orthorhombic titanium monosilicide (TiSi) [Cmmm, No. 65], +1.5% isotropic strain within the (010) plane / r²SCAN / DOS near E_F (about ±0.2 eV) 0.485 states/eV per atom
Hf2Zr3O10 [I4/mmm], -1% biaxial strain in the (001) plane / GGA-PBE / m_e* 0.83 m_e
monoclinic WMoS4 [Pm, No. 6] / GFN1-xTB (tight binding) / DOS near E_F (about ±0.4 eV) 0.335 states/eV per atom
rock-salt CsCl [Fm-3m], -1% uniaxial strain along [111] / PW91 / theoretical smallest direct gap 5.124 eV; vs experiment: unstrained CsCl (Pm-3m): band gap = 8.3 eV
NiClI [R3m], at 2 GPa / r²SCAN / maximum local spin moment 1.474 μ_B
monoclinic Hf2Ta3WC6 [C2, No. 5], under uniaxial strain of +2% in the [100] direction / GGA-PBE / mean atomic volume 11.6 Å³ per atom
orthorhombic CsCu2Br3 [Cmcm, No. 63] / SevenNet-0 (machine-learned potential) / E_form -0.90 eV per atom
trigonal PbSiCSn [P3m1, No. 156] / rev-vdW-DF2 / mass density 7.369 g cm⁻³ / average nearest-neighbor distance ⟨d_NN⟩ 2.377 Å / cell parameter a 3.316 Å / cell length c 17.33 Å / average distance from the Pb site to its first coordination shell 3.069 Å
talmessite (Ca2MgH4As2O10) / r²SCAN / theoretical E_gap 4.67 eV
rhombohedral Ga5P2As2Sb [R3m, No. 160] / MACE-MPA-0+D3(BJ) (machine-learned potential) / bulk modulus B_0 72 GPa
orthorhombic NaCuCr2F8 [Immm, No. 71] / PET-OMat-S (machine-learned potential) / mean atomic volume 13.3 Å³ per atom
trigonal PbCdTe2 [P3m1, No. 156] / r²SCAN / E_form -0.40 eV per atom